Task: estimate the DFT (r2SCAN) result for CsKSi2H6 [R-3m].
Answer: energy of formation -0.17 eV/atom